With r2SCAN+rVV10, we obtain for BiPtO4 (P2) a volume of 12.9 Å³ per atom.